Within PBEsol, Zn3GaAl (space group P63mc) is found to have a ΔEf of 0.03 eV per atom.

Within r2SCAN+rVV10, Hg₆SSe₂Te₃ (space group Pm) is found to have a ΔEf of -0.18 eV per atom.

TaNb5N3 (space group Cm) was studied in optB88-vdW (remark: doubtful: it includes the strain energy of another functional's geometry), where its ΔEf equals -1.10 eV per atom.

Within PBEsol, W2Co3Cu (space group R-3m) is found to have a ΔEf of 0.09 eV per atom.

Within SevenNet-l3i5 (machine-learned potential), MoP (space group Cmcm) is found to have a ΔEf of -0.43 eV per atom.

Within optB88-vdW, InZnGe₃ (space group Cm) (remark: doubtful: it includes the strain energy of another functional's geometry) is found to have a ΔEf of 0.17 eV per atom.

Within AM05, ordered Mg₀.₇₅Zn₀.₂₅Se (space group P4/mmm) is found to have a ΔEf of -1.04 eV per atom.

ZnSn₂SSe₂ (space group P3m1) was studied in r2SCAN, where its ΔEf equals -0.47 eV per atom.

BiSbSe3 (space group P2/m) was studied in SCAN+rVV10, where its ΔEf equals -0.28 eV per atom.

MgCd2WO6 (space group R3) was studied in RPA@r2SCAN (remark: doubtful: it includes the strain energy of another functional's geometry), where its ΔEf equals -2.04 eV per atom.

B2 RuV was studied in RPA@PBEsol (remark: doubtful: it includes the strain energy of another functional's geometry), where its ΔEf equals -0.27 eV per atom.

WVGe₂Si₂ (space group P4mm) was studied in MS-PBEl, where its ΔEf equals -0.22 eV per atom.

Within r2SCAN+rVV10, Hg₅CdS₂Se₄ (space group P1) (remark: doubtful: it includes the strain energy of another functional's geometry) is found to have a ΔEf of -0.30 eV per atom.

Within r2SCAN, ordered In₀.₆Al₀.₄Sb₀.₆As₀.₄ (space group R3m) is found to have a ΔEf of -0.29 eV per atom.

ZrInLiSe₃ (space group P2₁/m) was studied in r2SCAN, where its ΔEf equals -1.20 eV per atom.

PtYGe (space group P6₃mc) was studied in PBEsol, where its ΔEf equals -1.11 eV per atom.

As measured, Li3AsO4 (orthorhombic, Pmn21) has a formation enthalpy of -2.1032 eV/atom (298 K). Within GAM, Li₃AsO₄ (space group I4̄2m) is found to have a ΔEf of -1.76 eV per atom.

Within LDA, Y4AsSbBi2 (space group P2/m) is found to have a ΔEf of -1.24 eV per atom.

Within PBEsol, Cu2HgSiSe3S (space group Cm) is found to have a ΔEf of -0.32 eV per atom.

Ga₄YSr (space group F4̄3m) was studied in SevenNet-l3i5 (machine-learned potential), where its ΔEf equals -0.47 eV per atom.

Within PBEsol, VNO (space group P2₁/c) (remark: doubtful: two programs disagree under PBEsol) is found to have a ΔEf of -1.40 eV per atom.

Within HSE06, ordered BaZr₀.₅Ti₀.₅Se₃ (space group Fm3̄m) (remark: doubtful: it includes the strain energy of another functional's geometry) is found to have a ΔEf of -1.70 eV per atom.

Within PET-MAD-S 1.6 (machine-learned potential), HfYP₂ (space group R3̄m) is found to have a ΔEf of -1.62 eV per atom.

Within PBEsol, Li2ZnGeTe4 (space group I-42m) is found to have a ΔEf of -0.45 eV per atom.

RuMnTa₂ (space group Fm3̄m) was studied in PET-OMat-S (machine-learned potential), where its ΔEf equals -0.29 eV per atom.

Ag₂SrBaS₂Se (space group Cm) was studied in vdW-DF3-opt2, where its ΔEf equals -1.30 eV per atom.

Within MACE-MPA-0 (machine-learned potential), WTa₅ (space group P4/mmm) is found to have a ΔEf of -0.03 eV per atom.

Within optB88-vdW, Mn₂LuO₆ (space group P3̄1m) is found to have a ΔEf of -2.42 eV per atom.

PbHg4S3Se2 (space group C2/m) was studied in HSE06 (remark: doubtful: it includes the strain energy of another functional's geometry), where its ΔEf equals -0.17 eV per atom.

Within LDA, CuPt₄Ta₃ (space group Pmmm) (remark: doubtful: it includes the strain energy of another functional's geometry) is found to have a ΔEf of -0.50 eV per atom.

Ta2AgCu (space group P4mm) was studied in HSE06 (remark: doubtful: it includes the strain energy of another functional's geometry), where its ΔEf equals 0.27 eV per atom.

PdCoSi (space group F4̄3m) was studied in RPA@r2SCAN, where its ΔEf equals -0.27 eV per atom.